Relaxed structures from a DFT study of these cases:
- an O vacancy with added 2 H near the interface of amorphous HfO2 on amorphous SiO2
- an O vacancy near the interface of amorphous HfO2 on amorphous SiO2

They can include metastable forms and reference structures, such as a clean host or a free molecule. Learned potentials proposed many of the starting structures, and made any amorphous part.

A periodic cell (H2Hf40O149Si35, charge +4), relaxed in r2SCAN:
226
Lattice="11 0 0 0 11 0 0 0 24.3671" pbc="T T T"
O 6.979 3.603 0.141
Si 7.983 2.321 0.211
Hf 8.015 7.305 0.188
Hf 3.377 10.757 0.172
O 1.219 3.251 0.57
Hf 4.399 7.567 0.818
O 0.983 8.619 0.864
O 7.048 1.207 1.029
O 9.305 2.728 1.119
Hf 10.567 4.549 1.092
O 6.282 8.048 1.347
O 1.748 0.29 1.373
O 8.721 5.733 1.462
O 8.993 8.585 1.547
Hf 10.904 10.517 1.538
Hf 7.237 10.019 1.552
O 4.072 0.919 1.822
O 3.542 9.283 1.779
Hf 2.387 2.173 1.998
O 9.01 0.053 2.093
O 0.691 5.771 2.238
O 3.43 6.704 2.385
O 4.195 3.379 2.531
Hf 5.691 1.926 2.701
Hf 1.524 7.623 2.94
O 0.076 1.21 3.045
O 7.349 3.063 3.005
O 5.78 10.763 2.957
Hf 9.191 1.866 3.138
O 0.198 9.238 3.142
O 9.801 4.094 3.23
Hf 7.921 4.987 3.196
O 1.474 3.358 3.412
Hf 3.669 10.43 3.402
Hf 9.341 8.447 3.485
Hf 4.051 5.155 3.574
O 6.001 5.622 3.567
O 7.579 9.279 3.564
O 2.584 1.036 3.86
O 10.863 7.029 4.242
Hf 0.424 4.872 4.255
O 2.743 8.673 4.287
O 8.133 0.646 4.449
O 8.333 6.79 4.362
O 2.189 5.876 4.54
O 5.484 1.617 4.704
Hf 6.495 10.305 4.934
Hf 1.103 1.802 4.953
O 9.932 2.341 5.206
O 4.016 3.933 5.303
O 4.463 10.286 5.268
O 7.589 4.534 5.417
O 4.426 6.375 5.438
O 6.011 8.313 5.493
Hf 6.498 6.352 5.591
O 9.668 9.158 5.776
O 1.373 3.697 5.933
O 0.234 0.265 6.022
O 10.249 5.134 5.977
Hf 3.959 8.412 5.973
Hf 9.799 7.07 6.067
Hf 9.148 0.473 6.151
Hf 4.478 2.242 6.316
Hf 2.826 5.214 6.426
O 2.526 1.61 6.555
Hf 8.954 3.655 6.583
O 7.201 10.755 6.761
O 8.016 6.827 6.988
O 0.461 7.592 7.053
O 8.233 1.915 7.163
Hf 0.278 9.613 7.248
O 2.309 9.629 7.164
O 3.195 7.015 7.429
O 5.887 2.999 7.627
O 3.466 3.754 7.872
O 4.818 9.028 7.865
O 4.71 0.746 7.953
Hf 1.665 2.779 8.024
O 10.721 3.051 7.981
O 5.748 5.908 7.996
O 1.323 5.229 8.052
O 9.782 10.717 8.141
Hf 6.711 1.105 8.312
O 8.649 4.356 8.512
Hf 3.427 10.332 8.641
Hf 1.668 7.225 8.765
Hf 7.708 6.185 8.87
O 1.963 0.908 9.084
Hf 5.04 4.143 9.203
Hf 4.812 7.497 9.172
Hf 10.666 4.675 9.25
O 9.716 6.526 9.254
O 0.376 8.792 9.296
O 3.014 8.538 9.616
O 7.112 10.506 9.561
O 8.341 1.743 9.657
O 6.865 7.751 9.716
H 1.416 0.773 9.876
O 3.687 5.902 9.863
Hf 9.159 10.971 9.981
O 5.824 2.303 10.121
O 1.305 3.517 10.173
O 6.691 4.887 10.216
O 0.981 6.208 10.476
Hf 7.849 3.311 10.722
O 9.812 3.802 10.941
Hf 10.427 7.692 10.884
O 9.02 9.153 10.854
O 3.893 3.674 10.951
O 3.993 10.756 10.977
O 10.804 0.729 11.072
O 5.027 8.39 11.081
Hf 6.985 9.268 11.16
Hf 2.557 5.13 11.428
Hf 4.322 1.766 11.498
H 0.041 0.152 11.818
Hf 0.294 2.729 11.822
O 7.679 0.064 12.009
O 9.09 6.585 11.957
Si 4.184 9.444 11.981
O 2.357 1.82 12.245
O 7.795 2.63 12.523
O 0.442 8.007 12.518
O 5.529 1.495 12.932
O 1.014 4.304 12.909
O 3.003 8.915 12.898
Si 7.157 1.228 13.032
O 3.407 5.976 12.968
O 7.343 8.176 12.992
O 5.466 9.774 13.013
Si 8.506 7.051 13.376
O 0.259 1.868 13.605
Si 1.801 1.43 13.78
O 1.824 10.86 13.964
Si 0.165 7.646 14.075
Si 6.178 8.703 14.079
O 9.631 4.19 14.199
O 7.747 5.93 14.236
Si 4.28 6.104 14.334
O 5.268 7.417 14.259
O 9.567 7.863 14.294
Si 2.386 9.417 14.34
Si 0.216 4.576 14.399
O 7.579 0.891 14.535
O 5.061 4.691 14.521
O 0.488 6.146 14.519
O 2.751 2.183 14.807
O 1.152 8.582 14.922
Si 8.413 4.755 15.158
O 6.99 9.44 15.244
O 3.543 9.453 15.456
O 7.196 3.813 15.681
O 0.683 3.865 15.749
O 3.465 6.368 15.712
Si 7.683 10.868 15.772
Si 5.58 3.956 15.898
O 4.9 2.503 16.152
Si 3.358 2.044 16.322
O 9.203 10.867 16.337
O 9.198 5.366 16.421
O 3.065 0.556 16.841
O 0.269 1.466 16.832
O 6.79 0.344 17.011
Si 3.397 9.995 17.003
Si 0.857 2.977 17.102
O 5.061 4.866 17.145
Si 4.201 6.254 17.174
O 2.469 2.974 17.301
O 5.313 7.41 17.398
Si 10.013 0.673 17.514
O 4.763 9.916 17.769
O 2.399 9.068 17.866
Si 8.949 5.733 17.979
O 7.638 6.612 18.083
Si 6.184 10.443 18.2
O 9.138 1.828 18.278
O 3.098 6.505 18.327
O 0.125 3.519 18.444
O 10.217 6.561 18.514
Si 6.469 7.578 18.53
O 7.042 9.099 18.492
O 10.454 10.637 18.681
O 8.683 4.381 18.815
Si 2.616 7.917 19.011
Si 9.667 3.141 19.091
O 6.015 0.331 19.511
O 1.228 7.687 19.747
Si 10.697 7.259 19.881
O 5.949 7.161 20.014
O 3.677 8.396 20.163
O 9.846 8.595 20.235
Si 9.91 10.205 20.153
O 8.45 10.819 20.437
Si 7.048 0.556 20.708
O 9.671 2.919 20.715
O 7.199 2.144 20.873
Si 4.759 7.559 21.043
O 10.532 6.186 21.098
O 10.89 10.806 21.306
Si 8.367 2.895 21.685
O 3.982 6.27 21.656
O 7.823 4.353 22.14
O 6.394 10.951 22.051
O 5.46 8.455 22.249
Si 0.389 0.285 22.743
O 0.965 1.815 22.657
O 2.565 4.099 22.727
O 5.178 4.193 22.692
Si 10.628 6.541 22.665
Si 3.856 5.132 22.819
O 0.952 7.517 22.792
Si 6.197 9.697 23.003
O 8.562 2.036 23.084
O 1.682 10.239 23.143
Si 6.64 4.591 23.237
O 9.351 7.357 23.168
Si 1.963 2.799 23.483
O 10.747 5.258 23.667
Si 1.605 8.623 23.715
O 6.652 6.109 23.76
O 3.223 8.585 23.821
O 7.535 9.303 23.854
O 10.447 10.998 24.008
O 3.11 1.825 24.121
O 3.858 5.904 24.239
O 5.307 10.233 24.281

A periodic cell (H2Hf40O149Si35, charge +3, net moment 1 μB), relaxed in r2SCAN:
226
Lattice="11 0 0 0 11 0 0 0 24.3671" pbc="T T T"
O 7.024 3.692 0.112
Hf 8.028 7.378 0.145
Si 7.985 2.378 0.205
Hf 3.337 10.787 0.193
O 1.222 3.307 0.536
Hf 4.36 7.603 0.834
O 0.948 8.697 0.814
O 7.003 1.285 0.986
O 9.306 2.775 1.119
Hf 10.585 4.585 1.129
O 1.676 0.364 1.349
O 6.251 8.064 1.262
O 8.715 5.805 1.441
O 8.98 8.689 1.485
Hf 7.216 10.074 1.498
Hf 10.85 10.512 1.521
O 4.038 0.951 1.826
O 3.52 9.339 1.796
O 8.957 0.132 2.031
Hf 2.376 2.228 1.98
O 0.639 5.859 2.272
O 3.403 6.739 2.398
O 4.152 3.427 2.531
Hf 5.67 1.978 2.668
O 7.33 3.092 2.981
Hf 1.512 7.66 3.035
O 5.782 10.841 2.953
O 0.001 1.152 3.129
Hf 9.146 1.884 3.141
Hf 7.892 5.04 3.136
O 0.145 9.21 3.106
O 9.753 4.148 3.25
O 1.331 3.381 3.299
O 7.481 9.234 3.414
Hf 3.673 10.488 3.422
Hf 9.267 8.405 3.482
Hf 4.028 5.209 3.605
O 5.974 5.638 3.565
O 2.54 1.078 3.864
Hf 0.372 4.938 4.296
O 8.31 6.736 4.319
O 2.763 8.727 4.315
O 8.138 0.632 4.444
O 10.883 7.092 4.359
O 2.168 5.925 4.552
O 5.511 1.711 4.671
Hf 1.004 1.877 4.904
Hf 6.548 10.254 4.893
O 9.913 2.351 5.191
O 4.529 10.318 5.248
O 3.969 3.932 5.303
O 7.524 4.496 5.431
O 4.424 6.364 5.464
O 6.032 8.304 5.486
O 9.318 9.161 5.474
Hf 6.501 6.344 5.612
O 1.329 3.743 5.768
O 10.188 5.237 6.026
Hf 3.983 8.442 6.009
O 0.257 0.254 6.108
Hf 9.163 0.363 6.148
Hf 9.867 7.272 6.166
Hf 4.604 2.324 6.293
H 2.647 0.554 6.522
O 2.566 1.536 6.5
Hf 8.93 3.668 6.508
Hf 2.756 5.168 6.466
O 7.195 10.751 6.75
O 8.044 6.86 6.982
O 2.58 9.744 7.113
O 8.317 1.882 7.16
O 0.435 8.018 7.164
O 3.176 7.032 7.422
O 5.959 3.029 7.606
Hf 0.604 10.01 7.698
O 4.751 0.765 7.856
O 3.413 3.657 7.881
O 4.923 8.985 7.911
O 1.262 5.413 7.951
O 5.789 5.876 7.956
O 0.054 2.915 8.106
O 9.702 10.628 8.181
Hf 6.77 1.089 8.296
Hf 1.89 2.365 8.489
O 8.782 4.307 8.468
Hf 7.784 6.143 8.835
Hf 1.649 7.281 8.769
Hf 3.623 10.338 8.784
O 1.743 0.374 8.857
Hf 5.043 4.095 9.23
Hf 10.801 4.619 9.186
O 9.789 6.509 9.221
Hf 4.843 7.418 9.156
O 0.455 8.854 9.547
O 3.067 8.486 9.607
O 7.048 10.485 9.585
O 8.368 1.692 9.657
O 6.895 7.67 9.718
O 3.729 5.815 9.846
O 5.875 2.312 10.091
Hf 9.164 10.925 10.075
O 6.749 4.847 10.155
O 1.435 3.52 10.258
O 1.028 6.167 10.452
Hf 7.918 3.287 10.688
H 0.658 0.252 10.8
O 9.005 9.041 10.819
O 10.864 0.802 10.903
O 9.886 3.768 10.905
Hf 10.454 7.614 10.92
O 4.032 10.665 10.996
O 4.012 3.727 11.123
O 5.043 8.287 11.104
Hf 6.993 9.187 11.128
Hf 4.291 1.766 11.429
Hf 2.596 5.126 11.469
Hf 0.311 2.68 11.854
O 9.099 6.489 11.969
Si 4.22 9.367 11.999
O 7.821 10.984 11.981
O 2.344 1.752 12.25
O 7.883 2.561 12.476
O 0.503 7.836 12.552
O 5.606 1.375 12.788
O 1.041 4.284 12.938
O 3.023 8.885 12.92
Si 7.217 1.158 12.959
O 3.422 5.995 13.012
O 7.376 8.114 12.989
O 5.514 9.711 13.009
Si 8.527 6.982 13.379
O 0.269 1.86 13.647
Si 1.805 1.382 13.793
O 1.827 10.823 14.029
Si 0.197 7.559 14.111
Si 6.229 8.653 14.076
O 9.651 4.155 14.228
O 7.754 5.881 14.255
O 5.308 7.384 14.301
O 9.595 7.787 14.296
Si 0.244 4.521 14.426
Si 4.306 6.086 14.365
Si 2.395 9.376 14.356
O 7.602 0.841 14.483
O 5.08 4.668 14.546
O 0.517 6.081 14.626
O 2.773 2.147 14.804
O 1.167 8.532 14.938
Si 8.431 4.72 15.18
O 7.042 9.393 15.236
O 3.562 9.403 15.465
O 7.217 3.775 15.707
O 3.493 6.343 15.746
Si 7.706 10.84 15.733
O 0.694 3.793 15.773
Si 5.601 3.927 15.916
O 4.922 2.474 16.157
Si 3.382 2.008 16.315
O 9.217 10.852 16.324
O 9.201 5.349 16.443
O 3.102 0.52 16.839
O 0.305 1.406 16.863
O 6.787 0.316 16.956
Si 3.419 9.959 17.001
Si 0.888 2.919 17.123
O 5.085 4.832 17.171
Si 4.235 6.226 17.201
O 2.5 2.927 17.312
O 5.355 7.376 17.409
Si 10.022 0.635 17.514
O 4.782 9.873 17.778
O 2.407 9.045 17.862
Si 8.97 5.707 18.003
O 7.665 6.588 18.149
Si 6.207 10.428 18.164
O 9.155 1.799 18.275
O 3.135 6.489 18.354
O 0.16 3.469 18.462
O 10.241 6.535 18.531
Si 6.498 7.575 18.547
O 7.078 9.093 18.47
O 10.432 10.589 18.68
O 8.717 4.347 18.828
Si 2.628 7.904 19.014
Si 9.696 3.103 19.097
O 6.05 0.346 19.455
O 1.242 7.667 19.748
Si 10.713 7.24 19.897
O 5.96 7.197 20.032
O 3.676 8.414 20.158
Si 9.905 10.185 20.166
O 9.863 8.575 20.258
O 8.439 10.781 20.461
Si 7.048 0.556 20.684
O 9.705 2.879 20.718
O 7.228 2.141 20.838
Si 4.756 7.587 21.048
O 10.552 6.172 21.117
O 10.89 10.831 21.286
O 3.983 6.293 21.648
Si 8.385 2.888 21.669
O 6.331 10.989 22.008
O 7.849 4.359 22.077
O 5.425 8.5 22.246
O 0.971 1.849 22.634
Si 0.39 0.319 22.726
O 2.591 4.126 22.71
O 5.211 4.227 22.664
Si 10.65 6.571 22.678
Si 3.883 5.155 22.814
O 0.986 7.535 22.766
Si 6.153 9.749 22.985
O 8.556 2.056 23.081
O 9.391 7.431 23.145
O 1.69 10.28 23.104
Si 6.682 4.641 23.18
Si 1.968 2.833 23.465
O 6.72 6.169 23.641
O 10.749 5.308 23.702
Si 1.594 8.669 23.691
O 3.21 8.624 23.829
O 7.51 9.363 23.801
O 10.439 0.027 23.979
O 3.108 1.861 24.114
O 3.901 5.926 24.234
O 5.28 10.3 24.266

A periodic cell (H2Hf40O149Si35, charge +4), relaxed in r2SCAN:
226
Lattice="11 0 0 0 11 0 0 0 24.3671" pbc="T T T"
O 6.99 3.686 0.113
Si 7.961 2.382 0.2
Hf 8.008 7.368 0.157
Hf 3.326 10.784 0.188
O 1.19 3.297 0.59
Hf 4.353 7.576 0.85
O 0.953 8.632 0.862
O 6.99 1.284 0.995
O 9.276 2.792 1.122
Hf 10.539 4.593 1.127
O 1.655 0.333 1.324
O 6.238 8.06 1.287
O 8.703 5.805 1.475
O 8.977 8.7 1.491
Hf 7.203 10.072 1.499
Hf 10.814 10.525 1.516
O 4.012 0.937 1.839
O 3.478 9.305 1.804
Hf 2.329 2.184 2.01
O 8.942 0.144 2.062
O 0.634 5.842 2.314
O 3.387 6.712 2.429
O 4.138 3.404 2.566
Hf 5.657 1.97 2.67
Hf 1.488 7.721 2.946
O 0.025 1.248 3.044
O 7.32 3.089 3.008
O 5.768 10.83 2.955
O 0.127 9.262 3.122
Hf 9.13 1.903 3.152
Hf 7.893 5.035 3.187
O 9.769 4.137 3.257
O 7.471 9.241 3.426
Hf 3.677 10.451 3.417
O 1.423 3.394 3.458
Hf 9.255 8.426 3.489
Hf 4.018 5.182 3.631
O 5.973 5.62 3.609
O 2.491 0.988 3.829
Hf 0.369 4.962 4.299
O 8.326 6.753 4.34
O 2.746 8.691 4.31
O 10.909 7.118 4.351
O 8.133 0.635 4.463
O 5.511 1.68 4.684
O 2.18 5.813 4.664
Hf 1.014 1.835 4.885
Hf 6.534 10.261 4.903
O 9.919 2.348 5.197
O 4.51 10.298 5.26
O 4.03 3.937 5.359
O 7.588 4.52 5.472
O 4.428 6.371 5.497
O 6.029 8.304 5.498
O 9.318 9.187 5.486
Hf 6.513 6.343 5.641
O 1.41 3.544 6.048
O 10.243 5.254 6.037
Hf 3.974 8.427 6.001
O 0.245 0.316 6.187
Hf 9.136 0.37 6.17
Hf 9.88 7.298 6.163
Hf 4.636 2.318 6.312
O 2.648 1.449 6.39
H 2.734 0.473 6.47
Hf 2.823 5.178 6.522
Hf 8.995 3.656 6.583
O 7.16 10.769 6.77
O 8.063 6.891 7
O 2.544 9.727 7.129
O 8.286 1.892 7.176
O 0.407 8.071 7.206
O 3.183 7.036 7.468
O 5.96 3.033 7.669
Hf 0.591 10.078 7.785
O 4.725 0.786 7.928
O 3.419 3.621 7.941
O 4.906 8.995 7.915
O 10.768 3.032 8.005
O 1.268 5.406 7.971
O 5.791 5.903 7.969
Hf 1.655 2.529 8.082
O 9.673 10.662 8.22
Hf 6.748 1.095 8.328
O 8.714 4.36 8.543
Hf 3.602 10.33 8.745
O 1.789 0.566 8.781
Hf 7.749 6.182 8.842
Hf 1.62 7.308 8.765
Hf 10.753 4.689 9.209
O 9.783 6.562 9.231
Hf 4.822 7.434 9.18
Hf 5.026 4.089 9.287
O 3.04 8.503 9.622
O 0.461 8.921 9.591
O 7.037 10.49 9.608
O 8.3 1.736 9.704
O 6.862 7.682 9.769
O 3.757 5.811 9.881
O 5.724 2.249 10.126
O 1.401 3.449 10.066
Hf 9.107 10.951 10.109
O 6.712 4.844 10.197
O 1.017 6.185 10.456
Hf 7.973 3.363 10.72
O 10.836 0.748 10.932
O 9.926 3.789 10.925
Hf 10.435 7.655 10.943
O 8.986 9.078 10.862
H 0.579 0.125 10.966
O 4.047 10.755 10.983
O 3.911 3.675 11.125
O 5.001 8.348 11.106
Hf 6.963 9.207 11.169
Hf 2.582 5.16 11.49
Hf 4.362 1.768 11.599
Hf 0.391 2.642 11.748
O 7.763 0.032 12.009
O 9.073 6.518 11.966
Si 4.193 9.437 11.998
O 2.345 1.673 12.252
O 7.869 2.608 12.489
O 0.499 7.854 12.558
O 1.06 4.272 12.861
O 2.971 9.005 12.901
Si 7.251 1.21 13.031
O 5.623 1.464 12.98
O 3.415 6.04 13.006
O 7.363 8.146 13.013
O 5.496 9.751 13.008
Si 8.509 6.998 13.39
O 0.252 1.927 13.587
Si 1.748 1.365 13.801
Si 0.198 7.532 14.114
Si 6.208 8.696 14.094
O 1.636 10.814 14.086
O 9.623 4.169 14.19
O 7.729 5.896 14.251
O 5.28 7.431 14.304
O 9.598 7.774 14.304
Si 0.226 4.479 14.365
Si 4.294 6.12 14.373
Si 2.334 9.409 14.367
O 7.691 0.877 14.529
O 5.063 4.697 14.532
O 0.521 6.037 14.561
O 2.771 2.091 14.784
O 1.186 8.468 14.956
Si 8.42 4.73 15.168
O 7.027 9.441 15.243
O 3.528 9.484 15.44
O 0.671 3.757 15.717
O 7.201 3.786 15.685
O 3.479 6.366 15.75
Si 7.743 10.855 15.77
Si 5.587 3.942 15.901
O 4.911 2.484 16.123
Si 3.376 2.017 16.31
O 9.255 10.817 16.346
O 9.194 5.353 16.429
O 3.1 0.553 16.895
O 0.321 1.401 16.863
O 6.843 0.335 17.003
Si 3.42 9.987 17
Si 0.878 2.928 17.098
O 5.065 4.833 17.159
Si 4.217 6.229 17.208
O 2.491 2.972 17.268
O 5.339 7.372 17.428
Si 10.05 0.623 17.53
O 4.816 9.876 17.704
O 2.425 9.055 17.858
Si 8.959 5.703 17.994
O 7.651 6.577 18.147
Si 6.217 10.422 18.175
O 9.173 1.786 18.279
O 0.149 3.485 18.435
O 3.111 6.487 18.355
O 10.228 6.532 18.529
O 7.071 9.078 18.491
Si 6.487 7.562 18.563
O 10.459 10.584 18.701
O 8.704 4.337 18.807
Si 2.619 7.91 19.011
Si 9.694 3.104 19.087
O 6.021 0.314 19.48
O 1.226 7.688 19.739
Si 10.701 7.242 19.892
O 5.948 7.177 20.048
O 3.672 8.411 20.156
Si 9.9 10.18 20.173
O 9.844 8.57 20.265
O 8.435 10.786 20.456
Si 7.038 0.548 20.691
O 9.692 2.893 20.713
O 7.216 2.135 20.836
O 10.547 6.173 21.114
Si 4.74 7.579 21.054
O 10.884 10.819 21.3
Si 8.37 2.892 21.662
O 3.951 6.298 21.669
O 6.34 10.987 22.03
O 7.822 4.358 22.079
O 5.409 8.497 22.253
Si 0.365 0.301 22.743
O 0.941 1.834 22.684
O 2.554 4.124 22.747
O 5.181 4.227 22.666
Si 10.629 6.563 22.675
Si 3.852 5.151 22.825
O 0.965 7.523 22.79
Si 6.142 9.741 22.993
O 8.544 2.063 23.081
O 1.659 10.255 23.143
Si 6.653 4.637 23.18
O 9.368 7.412 23.157
Si 1.937 2.831 23.504
O 10.727 5.299 23.704
O 6.696 6.162 23.662
Si 1.587 8.641 23.72
O 3.203 8.607 23.845
O 7.494 9.347 23.817
O 10.393 10.993 23.978
O 3.084 1.862 24.147
O 3.878 5.912 24.254
O 5.271 10.292 24.282

A periodic cell (H2Hf40O149Si35, charge +2), relaxed in r2SCAN:
226
Lattice="11 0 0 0 11 0 0 0 24.3671" pbc="T T T"
O 7.021 3.698 0.113
Si 7.978 2.381 0.217
Hf 8.02 7.382 0.167
Hf 3.318 10.801 0.204
O 1.219 3.32 0.539
Hf 4.34 7.625 0.843
O 0.91 8.747 0.772
O 6.991 1.29 0.988
O 9.303 2.775 1.121
Hf 10.572 4.595 1.145
O 1.66 0.393 1.341
O 6.236 8.068 1.261
O 8.699 5.812 1.458
O 8.969 8.696 1.493
Hf 7.216 10.086 1.515
Hf 10.845 10.518 1.523
O 4.032 0.956 1.832
O 3.496 9.351 1.806
O 8.95 0.143 2.028
Hf 2.375 2.245 1.992
O 0.627 5.866 2.273
O 3.396 6.752 2.403
O 4.147 3.437 2.528
Hf 5.666 1.989 2.681
O 7.326 3.099 2.987
O 5.783 10.848 2.959
Hf 1.524 7.654 3.09
O 0.152 9.2 3.094
O 10.992 1.137 3.153
Hf 9.15 1.891 3.156
Hf 7.88 5.056 3.177
O 1.312 3.378 3.294
O 9.746 4.147 3.251
O 7.481 9.234 3.42
Hf 3.673 10.496 3.438
Hf 9.271 8.402 3.495
Hf 4.031 5.222 3.619
O 5.969 5.648 3.585
O 2.54 1.087 3.871
Hf 0.363 4.937 4.3
O 8.329 6.741 4.333
O 2.762 8.744 4.338
O 8.142 0.636 4.449
O 10.892 7.098 4.373
O 2.155 5.939 4.538
O 5.505 1.727 4.674
Hf 1.005 1.88 4.93
Hf 6.557 10.249 4.907
O 9.92 2.358 5.2
O 4.542 10.321 5.248
O 3.964 3.95 5.291
O 7.522 4.508 5.444
O 4.397 6.393 5.461
O 6.039 8.309 5.509
O 9.333 9.166 5.466
Hf 6.479 6.351 5.691
O 1.323 3.758 5.754
O 10.187 5.242 6.023
O 0.266 0.254 6.113
Hf 3.991 8.464 6.051
Hf 9.172 0.362 6.157
Hf 9.881 7.28 6.182
Hf 4.597 2.336 6.304
H 2.654 0.556 6.545
O 2.571 1.54 6.522
Hf 8.931 3.676 6.519
Hf 2.747 5.187 6.473
O 7.229 10.729 6.754
O 8.077 6.886 6.992
O 8.304 1.886 7.146
O 2.594 9.769 7.127
O 0.446 8.034 7.176
O 3.176 7.037 7.444
O 5.936 3.014 7.639
Hf 0.619 10.024 7.718
O 4.793 0.721 7.774
O 3.399 3.687 7.831
O 5.822 5.977 7.842
O 4.925 8.985 7.938
O 1.25 5.436 7.952
O 0.099 2.919 8.16
O 9.707 10.631 8.183
Hf 6.771 1.083 8.293
O 8.778 4.305 8.461
Hf 1.975 2.348 8.561
Hf 7.758 6.13 8.829
Hf 1.641 7.292 8.791
Hf 3.638 10.385 8.823
O 1.739 0.362 8.88
Hf 10.809 4.603 9.204
O 9.769 6.499 9.244
Hf 4.829 7.397 9.154
Hf 4.935 3.966 9.298
O 8.389 1.685 9.645
O 3.064 8.49 9.61
O 0.436 8.857 9.566
O 7.038 10.478 9.584
O 6.881 7.652 9.738
O 3.721 5.771 9.856
O 5.932 2.296 10.148
O 6.691 4.832 10.099
Hf 9.159 10.919 10.082
O 1.43 3.55 10.32
O 1.027 6.185 10.47
Hf 7.857 3.273 10.671
O 8.984 9.028 10.823
H 0.649 0.248 10.854
O 10.85 0.795 10.931
O 9.853 3.762 10.909
Hf 10.431 7.604 10.924
O 4.017 10.64 11.006
O 5.025 8.26 11.125
Hf 6.973 9.183 11.123
O 4.038 3.76 11.302
Hf 4.201 1.774 11.418
Hf 2.587 5.133 11.507
Hf 0.267 2.69 11.861
O 9.091 6.481 12.002
Si 4.204 9.353 12.007
O 7.822 10.974 11.98
O 2.283 1.71 12.269
O 7.86 2.56 12.472
O 0.476 7.842 12.569
O 5.581 1.335 12.747
Si 7.181 1.155 12.933
O 2.994 8.909 12.934
O 1.018 4.282 12.963
O 7.358 8.111 13
O 5.493 9.7 13.021
O 3.373 6.041 13.058
Si 8.509 6.987 13.398
O 0.218 1.882 13.672
Si 1.742 1.371 13.809
Si 0.172 7.556 14.123
Si 6.214 8.656 14.083
O 1.733 10.813 14.075
O 9.619 4.147 14.252
O 7.733 5.892 14.283
O 5.292 7.393 14.341
O 9.572 7.797 14.321
Si 0.214 4.514 14.436
Si 4.276 6.108 14.393
Si 2.356 9.38 14.367
O 7.568 0.846 14.469
O 5.047 4.687 14.57
O 0.472 6.076 14.644
O 2.727 2.122 14.821
O 1.157 8.504 14.962
Si 8.404 4.722 15.197
O 7.025 9.399 15.247
O 3.529 9.427 15.472
O 7.187 3.781 15.726
Si 7.683 10.855 15.719
O 0.666 3.803 15.794
O 3.473 6.356 15.784
Si 5.571 3.933 15.927
O 4.889 2.479 16.159
Si 3.353 2.007 16.322
O 9.195 10.869 16.316
O 9.174 5.346 16.465
O 3.087 0.529 16.882
O 0.287 1.41 16.875
O 6.775 0.329 16.956
Si 3.403 9.965 17.01
Si 0.868 2.924 17.134
O 5.063 4.827 17.196
Si 4.224 6.227 17.229
O 2.479 2.934 17.323
O 5.35 7.37 17.433
Si 9.997 0.642 17.512
O 4.778 9.866 17.765
O 2.4 9.049 17.881
Si 8.96 5.71 18.022
O 7.663 6.598 18.186
Si 6.195 10.434 18.158
O 9.133 1.808 18.277
O 3.131 6.494 18.39
O 0.144 3.467 18.481
O 10.236 6.536 18.543
O 7.07 9.103 18.474
Si 6.492 7.586 18.566
O 10.402 10.594 18.678
O 8.705 4.353 18.852
Si 2.619 7.912 19.036
Si 9.679 3.102 19.109
O 6.029 0.347 19.454
O 1.23 7.676 19.763
Si 10.7 7.246 19.911
O 5.953 7.218 20.052
O 3.665 8.429 20.179
Si 9.886 10.196 20.169
O 9.852 8.586 20.263
O 8.416 10.782 20.464
Si 7.024 0.554 20.687
O 9.687 2.865 20.727
O 7.207 2.139 20.843
O 10.53 6.182 21.129
Si 4.746 7.599 21.067
O 10.87 10.856 21.282
Si 8.366 2.881 21.678
O 3.973 6.298 21.651
O 6.306 10.984 22.007
O 7.836 4.356 22.074
O 5.412 8.501 22.269
O 0.963 1.872 22.628
Si 0.381 0.342 22.723
O 2.585 4.14 22.715
O 5.204 4.237 22.672
Si 10.637 6.587 22.692
Si 3.877 5.166 22.823
O 0.976 7.55 22.751
Si 6.14 9.755 23.004
O 8.537 2.052 23.087
O 1.687 10.306 23.075
Si 6.678 4.647 23.186
O 9.38 7.448 23.159
Si 1.962 2.845 23.472
O 6.724 6.176 23.635
O 10.739 5.324 23.713
Si 1.576 8.698 23.669
O 3.191 8.642 23.828
O 7.499 9.374 23.811
O 10.435 0.051 23.976
O 3.106 1.87 24.107
O 3.897 5.944 24.237
O 5.261 10.308 24.274
